[r2SCAN+SOC] TaPd(100) in P4/nmm, no. 129, thickness t = 9.8 Å: work function = 4.05 eV
[PBEsol] PtCu4, (001) thin film, approximately 7 Å thick, with Fe on the outermost Cu sites: mean distance to the closest neighbouring atom = 2.530 Å, thickness between the outermost atoms = 5.548 Å, distance from a substituted site to the nearest host atom in the film = 2.549 Å
[HSE06] CaFe2SiP, (100) thin film, approximately 8 Å thick, with Y on the outermost Ca sites (remark: doubtful: the cells may differ in a second way, such as a distortion that only some of them made, so their differences needn't come from the stated change): net spin moment = 0.88 μB per atom
[r2SCAN+rVV10] In2MnZr2S6(010) in C2/m, no. 12, thickness t = 10.9 Å (remark: not the ground state): IP = 5.48 eV